HSE06 run on an O vacancy near the interface of amorphous La2O3 on amorphous SiO2, 4.9 Å into the amorphous La2O3 from interface 1, at a site bonded to 4 La (remark: one site in one model; the carrier is trapped on other atoms nearby; this method missed its lab check) finished: 139La isotropic hyperfine interaction at the main spin-bearing atom, charge state -1 = 148.4 MHz